Simulation summary

compound  case  method  remark  result
Si3Ge (P-4m2) with P on 1.04% of the Si sites (3.8×10²⁰ cm⁻³)  ordered alloy, periodic array of neutral dopants, site beside 4 Si, at the undoped r2SCAN lattice, site symmetry -42m, no spin-orbit coupling  r²SCAN  not checked against measurements; another form is close in energy, and other methods may prefer it  separation above the conduction band edge of the valley at 0.33 of the way from Γ to Z, undoped host 0.189 eV; change on doping in the energy of the conduction valley at 0.33 of the way from Γ to Z relative to the band edge -0.018 eV
Si$_{3}$Ge:V (P-4m2, [V] = 7.5×10²⁰ cm⁻³, 2.08% of Si sites)  ordered alloy, periodic array of neutral dopants, site beside 2 Si and 2 Ge, at the undoped r2SCAN lattice, site symmetry mm2, no spin-orbit coupling  TASK on r2SCAN geometries  not checked against measurements; another form is close in energy, and other methods may prefer it  separation above the conduction band edge of the valley at 0.33 of the way from Γ to Z, undoped host 0.254 eV; change on doping in the energy of the conduction valley at 0.33 of the way from Γ to Z relative to the band edge -0.068 eV
Si$_{3}$Ge:Mn (P-4m2, [Mn] = 7.5×10²⁰ cm⁻³, 2.08% of Si sites)  ordered alloy, periodic array of neutral dopants, site beside 2 Si and 2 Ge, at the undoped r2SCAN lattice, site symmetry mm2, no spin-orbit coupling  r²SCAN  not checked against measurements; another form is close in energy, and other methods may prefer it; its carriers are neither clearly free nor bound  separation above the conduction band edge of the valley at 0.33 of the way from Γ to Z, undoped host 0.189 eV
Si$_{3}$Ge:Ga (P-4m2, [Ga] = 2.5×10²⁰ cm⁻³, 0.694% of Si sites)  ordered alloy, periodic array of neutral dopants, site beside 2 Si and 2 Ge, at the undoped r2SCAN lattice, site symmetry mm2, no spin-orbit coupling  TASK on r2SCAN geometries  not checked against measurements; another form is close in energy, and other methods may prefer it  separation above the conduction band edge of the valley at 0.33 of the way from Γ to Z, undoped host 0.254 eV; change on doping in the energy of the conduction valley at 0.33 of the way from Γ to Z relative to the band edge -0.004 eV